Computed values

We ran r2SCAN+D3(BJ)-ATM on magnesium on the scandium site (MgSc) in cubic C1 Rh3 Sc1 [Pm-3m] (1 in every 8 substituted) (remark: doubtful) and found that its cell spin magnetic moment is 0.000 Bohr magnetons and its maximum local spin moment is 0.000 Bohr magnetons. When cerium on the actinium site (CeAc) in rhombohedral Ac1 H6 Ir1 [R-3m] (1 in every 4 substituted) is calculated with OFR2, the cell spin magnetic moment is 1 Bohr magnetons and the maximum local spin moment is 0.921 Bohr magnetons. We ran DFT (PBEsol) on a neutral As vacancy (site 3 of 4) in Ga2AlPAs2 [C2] (48-atom cell) (remark: doubtful) and found that its cell spin magnetic moment is 0.500 Bohr magnetons and its maximum local spin moment is 0.034 Bohr magnetons. We ran DFT (PBEsol) on the neutral cesium vacancy (VCs) (16-fold site) in rhombohedral Be1 Cs4 P2 [R-3m] (28-atom host supercell) (remark: doubtful) and found that its cell spin magnetic moment is 0.223 Bohr magnetons and its maximum local spin moment is 0.015 Bohr magnetons. We ran DFT (r2SCAN) on lithium on the germanium site (LiGe) in thortveitite-type indium germanate (1 in every 6 substituted) and found that its cell spin magnetic moment is 3 Bohr magnetons and its maximum local spin moment is 0.840 Bohr magnetons. When selenium on the gallium site (SeGa) in tetragonal AgGaTe2 (silver gallium telluride) [I-42d] (1 in every 8 substituted) is calculated with DFT (r2SCAN), the cell spin magnetic moment is 1 Bohr magnetons and the maximum local spin moment is 0.230 Bohr magnetons. When B substituting for C (site 1 of 2) in Na2Ca2C3O9 [Amm2] (1 in 6) is calculated with PBEsol+SOC, the cell spin magnetic moment is 0.999 Bohr magnetons, the maximum local spin moment is 0.350 Bohr magnetons and the maximum absolute local orbital moment is 0.002 Bohr magnetons. When the neutral fluorine vacancy (VF) (site 1 of 2) in tetragonal As1 F5 Fr2 O1 [I4mm] (36-atom host supercell) is calculated with DFT (r2SCAN), the cell spin magnetic moment is 1 Bohr magnetons and the maximum local spin moment is 0.149 Bohr magnetons. When the neutral phosphorus vacancy (VP) (site 1 of 6) in trigonal Al1 B1 Ga1 P3 [P3m1] (48-atom host supercell) is calculated with r2SCAN+D3(BJ)-ATM, the cell spin magnetic moment is 0.999 Bohr magnetons and the maximum local spin moment is 0.374 Bohr magnetons. We ran BEEF-vdW on fluorine on the oxygen site (FO) in cubic Ba2 Ir1 O6 Zn1 [Fm-3m] (1 in every 18 substituted) (remark: not the ground state; doubtful: the moment doesn't fit the electron count, so bands are partly filled on this k-mesh) and found that its cell spin magnetic moment is 5.495 Bohr magnetons and its maximum local spin moment is 1.391 Bohr magnetons. When manganese on the palladium site (MnPd) (next to 1 Bi, 7 Pd and 3 Se) in monoclinic Bi1 Pd4 Se1 [C2/m] (1 in every 16 substituted) is calculated with hybrid DFT (HSE06), the cell spin magnetic moment is 4.035 Bohr magnetons and the maximum local spin moment is 4.414 Bohr magnetons. We ran DFT (PBEsol) on the neutral rubidium vacancy (VRb) in orthorhombic Cu1 Rb2 S4 Ta1 [Fddd] (32-atom host supercell) and found that its cell spin magnetic moment is 0.921 Bohr magnetons and its maximum local spin moment is 0.092 Bohr magnetons.